Calculated properties

Q: What does rev-vdW-DF2 give for tetragonal LaPdPb2Si [I4mm, #107] (at the lattice parameters of LaPdGe2Si)?
A: The mean density of states in a window of roughly ±0.2 eV centred on EF is 0.257 states/eV per atom.

Task: estimate the HISS+SOC result for tetragonal SrAu2O4 [I41/a, #88] (at the lattice parameters of BaAu2O4).
Answer: computed Eg^dir 3.961 eV

Q: What does r²SCAN+SOC give for orthorhombic Ta3W5 [Pmm2, #25]?
A: The ΔHf is 0.0 eV atom⁻¹.

Q: What does rev-vdW-DF2 give for CdGeN2 [R3m] (on the lattice of ZnGeN2)?
A: The mean density of states in a window of roughly ±0.2 eV centred on EF is 0.096 states/eV per atom.